Calculated properties

At the HSE06 on r²SCAN geometries level, an O atom (bonded to 1 In, 1 Ga and 1 Zn; 2.84 Å from the defect) at interstitial H (charge +1; as a hydroxyl; nearest metals Ga at 2.4 Å, In at 2.5 Å, Ga at 2.7 Å, Ga at 2.8 Å and In at 3.2 Å) in amorphous In-Ga-Zn oxide (In:Ga:Zn = 2:2:1) (remark: such values missed their lab check; a learned potential made the glass; the sign means little, as η is near 1) shows a ¹⁷O C_Q of 5.14 MHz.
At the ωB97X-D3(BJ) level, gaseous RuBr2(CO)4 (name: dibromotetracarbonylruthenium) shows a stockholder (Hirshfeld) charge on Ru of 0.29 e, a Hirshfeld charge q(Br) per atom of -0.27 e, an algebraically smallest Hirshfeld charge of an individual carbon monoxide ligand of 0.04 e and a highest Hirshfeld charge on any carbonyl ligand of 0.09 e.